Simulation summary

Task: estimate the DD-r2SCAN result for Sc_La in hexagonal La2O3 in P-3m1, trigonal (net magnetization 1 μB (q = +1), 0 μB (q = 0)) (remark: such values missed their lab check).
Answer: relaxation energy (charge +1, from the geometry of charge 0) 1.02 eV, Huang Rhys factor (charge +1, from the geometry of charge 0) 35, effective phonon energy (charge +1, along the +1/0 configuration coordinate) 23 meV, relaxation energy (charge 0, from the geometry of charge +1) 1.14 eV, Huang Rhys factor (charge 0, from the geometry of charge +1) 38 and effective phonon energy (charge 0, along the +1/0 configuration coordinate) 25 meV

Task: estimate the CCSD(T)//ωB97X-D3(BJ) result for the gas-phase dissociative electron attachment e⁻ + HNsBu2 → NsBu2 + H⁻ (parent molecule: di-sec-butylamine) (remark: not checked against measurements).
Answer: thermochemical threshold energy at 0 K 3.20 eV

Q: What does rev-vdW-DF2 give for the band of the O-H stretch of weakly hydrogen-bonded OH bonded to Si (the higher in wavenumber of 2 such; 2 modes per cell) at the reacting site before the step O-H* + Ru(EtCp)(dmpd) → O-Ru(dmpd)* + EtCpH (dmpd = 2,4-dimethylpentadienyl) on hydroxylated α-cristobalite SiO2(101) (single silanols, 4.9 OH/nm²) (A_cell = 1.6 nm²) (remark: not checked against measurements)?
A: The infrared intensity (per cell, field normal to the surface) is 6.0 km/mol.

Task: estimate the rev-vdW-DF2 result for an ordered monolayer of the alkyne C12H5F17 (C-H* + R-C≡CH → C-CH=CHR*, R = 1H,1H,2H,2H-perfluorodecyl) on diamond(111) surface whose top C atoms each carry one H (coverage 2.61 molecules nm⁻², 1 per surface cell) (remark: this kind of calculation missed its lab check).
Answer: monolayer thickness (from the uncoated surface's top atom to the molecules', not counting H) 12.6 Å